Within DFT-HSE06, HgCl4 (mercury chloride) [I4/m] is found to have a computed Eg^dir of 1.08 eV.
Cs2AgScCl6 (cesium silver scandium chloride) [Fm-3m] was studied in DFT-HSE06, where its computed Eg^dir equals 4.92 eV.
Within DFT-HSE06, Ba(IO3)2 [Cm] is found to have a computed Eg^dir of 4.33 eV.
Within DFT-HSE06, KCu3Se2 (potassium copper selenide) [C2/m] is found to have a computed Eg^dir of 1.09 eV.